Computed values

[HSE06 on r2SCAN geometries] an extra Sr atom in amorphous Si2N2O, charge +1, Fermi level at mid-gap, mean over cells' lowest sites (remark: not checked against measurements; a learned potential made the glass; charge or spin leaves the guest in some cells; the guest binds to a flaw of the glass in some cells): solution energy with a gas-phase Sr atom as reference = -3.13 eV
[r2SCAN on r2SCAN+rVV10 geometries] amorphous TiSi2O6, one CH4 molecule, at one cell's lowest site, centred 3.01 Å from the nearest atom of the undisturbed glass, closest contact H to O 2.42 Å (remark: not checked against measurements; a learned potential made the glass): E_sol (vs. free gas, < 0 if bound) = -0.05 eV